HSE06 ΔSCF on r²SCAN geometries gives a Ga atom (neighbours O at 1.84, 1.85 and 1.86 Å; H at 1.54 Å; nearest metal Zn at 2.75 Å; 1.54 Å from the defect) at an O vacancy holding one H (charge -1; as H on metal; the missing O was bonded to 1 In, 1 Ga and 1 Zn; nearest metals In at 1.7 Å, Zn at 1.8 Å, Ga at 2.3 Å, In at 3.7 Å and In at 4.2 Å) in amorphous InGaZnO4 with a low mass density of 4.75 g cm⁻³ (remark: not checked against measurements; a learned potential made the glass; metals trap two of the electrons, and in HSE06 such forms are almost never as stable as charge +1; without the cell's charged background, about 0.2 eV higher per unit of positive charge) a core-level Ga 2p binding-energy shift (relative to its element's mean in the defect-free film) of -0.64 eV.